[r²SCAN+U] Cr2SiO4 (Fddd), Cr and Si on each other's sites, charge: 0: antisite pair formation energy (nearby sites) = 4.79 eV
[r2SCAN meta-GGA] Sc5Bi3 (Pnma), interchange of one Bi atom and one Sc atom, charge: 0: antisite pair formation energy (nearby sites) = 3.03 eV
[r2SCAN meta-GGA] Bi5Ir2O12 (C2/m), interchange of one Bi atom and one Ir atom, charge: 0: antisite pair formation energy (nearby sites) = 1.37 eV
[r2SCAN meta-GGA] TiGeSi (C2/c), interchange of one Ge atom and one Si atom, charge: 0: antisite pair formation energy (nearby sites) = -0.05 eV
[r²SCAN+U] Y2MoO5 (Pnma), interchange of one Mo atom and one Y atom, charge: 0: antisite pair formation energy (nearby sites) = 2.01 eV
[r2SCAN meta-GGA] layered perovskite Sr2RuO4 (I4/mmm), Ru and Sr on each other's sites, charge: 0 (remark: ends as another defect, in which an exchanged atom lies far from the site that it was given): antisite pair formation energy (nearby sites) = 5.47 eV
[r2SCAN meta-GGA] ZnC4O4·2H2O (C2/c), C and O on each other's sites, charge: 0 (remark: ends as another defect, in which an exchanged atom lies far from the site that it was given): antisite pair formation energy (nearby sites) = 0.01 eV
[r2SCAN meta-GGA] Mg6Cu16Si7 (Fm-3m), interchange of one Cu atom and one Si atom, charge: 0: antisite pair formation energy (nearby sites) = 1.03 eV